DFT results

compound & symmetry & system & functional & remark & result \\
\hline
cubic Rh (elemental rhodium) & Fm-3m & (111) cleavage through a layer of substitutional Au on Rh sites, 4.0 Au per nm² or 1 per 4 primitive cells of the plane, neutral cell, cut between atomic planes 2.19 Å apart, with Au in the crystal before cleaving & r²SCAN & r2SCAN probably overstates the clean faces' magnetism & Bader charge of Au -0.24 e; shortest Au-Rh distance 2.687 Å; expansion normal to the sheet 0.10 Å \\
cubic HfC (hafnium(IV) carbide) & Fm-3m & vacancy-mediated migration of Au, on C's site, paired with a vacancy of C & r²SCAN & - & Bader charge of Au (at the transition state) -1.05 e; magnetic moment of Au (at the transition state) 0 μB; relaxation volume (at the transition state) 23.8 Å³; shortest Au-C distance (at the transition state) 2.30 Å; shortest Au-Hf distance (at the transition state) 2.55 Å \\
interstitial Au atom in fluorinated silicate glass (SiOF) containing 7% F & - & charge +2, mean over cells' lowest sites & r²SCAN & the glass is a bond-switching model & Bader charge of Au 1.02 e; net spin moment 1 μB \\
substitutional gold on an titanium site in a-TiB2 & - & mean over sites & r²SCAN & a learned potential made the glass & Bader charge of Au -0.53 e; Bader volume of Au 18.2 Å³; magnetic moment of Au 0 μB; distance from Au to its nearest atom 2.22 Å \\
Os & P63/mmc & Au on Os's site & r²SCAN & - & Bader charge of Au -0.39 e; magnetic moment of Au 0 μB; relaxation volume 2.7 Å³; shortest Au-Os distance 2.72 Å \\